* the gas-phase ligand exchange Ti(CH3)Cl3 + AlH3 → TiH(CH3)Cl2 + AlH2Cl: ωB97M-V//ωB97X-D3(BJ) (remark: not checked against measurements) Δ_rH(298 K) 19.7 kJ/mol, ΔG_r at 1 bar and 100 °C 8.1 kJ/mol, ΔG_r at 1 bar and 200 °C 5.0 kJ/mol, ΔG_r at 1 bar and 300 °C 1.9 kJ/mol, ΔG_r at 1 bar and 400 °C -1.2 kJ/mol